DFT results

crystal & case & functional & remark & binding-energy shift of the Zr 3d photoemission peak from its position in the defect-free material [eV] \\
\hline
monoclinic zirconium(IV) oxide & (C_O–V_O) defect complex, charge 0, on the O site with 3 Zr at 2.05 to 2.16 Å and the O site with 4 Zr at 2.15 to 2.27 Å, atom: Zr with 5 O at 2.07 to 2.32 Å and 1 C at 2.09 Å, 2.1 Å from the defect & PBEsol ΔSCF on r2SCAN geometries & such values missed their lab check, which had only other elements & -1.09 \\